Simulation summary

According to r²SCAN on HSE06 geometries, Ca at an interstitial site (Ca_i) in Si-I (charge +1, spin 1/2, about C3v symmetry, nucleus: Ca with 10 Si at 2.55 to 2.83 Å, part of the defect and with the most spin) (remark: probably depends on the cell's size; the isotropic part lacks core polarization) has an isotropic ⁴³Ca hyperfine coupling a of -0.62 MHz and an axial ⁴³Ca hyperfine coupling b (A∥ = a + 2b) of -0.40 MHz.

At the r²SCAN on HSE06 geometries level, a Ca substitutional on In (CaIn) in bixbyite In2O3 (charge 0, spin 1/2, on the In site with 6 O at a mean 2.18 Å, about C1 symmetry, nucleus: Ca with 6 O at 2.27 to 2.42 Å, part of the defect, 2.42 Å from the atom with the most spin) (remark: a lower, rearranged state exists; the isotropic part lacks core polarization) shows an isotropic ⁴³Ca hyperfine coupling a of 2.09 MHz and an axial ⁴³Ca hyperfine coupling b (A∥ = a + 2b) of -0.18 MHz.